| compound | space group | system | method | remark | result |
|---|---|---|---|---|---|
| Ti2CoAl3 | R-3m | at 4 gigapascals | EAM (force field) | doubtful: it relaxed to a cell whose proportions differ from the given one's by over 8% | atomic volume 15.4 A^3/atom |
| HgAt | F-43m | - | TASK | - | near-Fermi-level density of states (DOS, window half-width ≈ 0.2 eV) 0.723 states/eV per atom; mean Fermi speed 4.191 10⁵ m/s |
| ZrPd2Ga | P63/mmc | - | HSE06 | - | enthalpy of formation -0.92 eV atom⁻¹ |
| Ag4CuAl5 | P-6m2 | - | GGA-PBEsol | - | atomic volume 15.6 A^3/atom |